Calculated properties

formula	space group	system	method	result
Ge1 Si2 Sn1	R-3m	-	r²SCAN	DOS within ~0.4 eV of EF 0.040 states/eV per atom
Mg8Ag6AlGa	I4/mmm	-	HSE	DOS within ~0.4 eV of EF 0.262 states/eV per atom
Pt1 Se1 Te1	P-3m1	neutral vacancy on the Pt sublattice (next to 6 Te), 36-atom supercell	N12	DOS within ~0.4 eV of EF 0.422 states/eV per atom
Ni3 S2 Se2 Sn1	C2	-	TM	DOS within ~0.4 eV of EF 0.787 states/eV per atom
Cu2 Sc1 Si1	Cmcm	neutral Si-on-Cu antisite, 32-atom supercell	r²SCAN	DOS within ~0.4 eV of EF 0.310 states/eV per atom
Ge6 Nb2 Ta1	C222	Bi at the Ge position (next to 5 Ge, 2 Nb and 3 Ta), 16.7% Bi-doped	LDA	DOS within ~0.4 eV of EF 0.403 states/eV per atom
N2 Si1 Sn1 Ti4	P-6m2	neutral Sn-on-Ti antisite (site 2 of 2), 32-atom supercell	HSE	DOS within ~0.4 eV of EF 0.439 states/eV per atom
Cu7In	Fm-3m	Fe substituting for Cu (next to 10 Cu and 2 In), 1 in 28	HSE	DOS within ~0.4 eV of EF 0.201 states/eV per atom; near-EF spin polarization -8.43 %; highest spin magnetic moment among all atomic sites 3.076 μB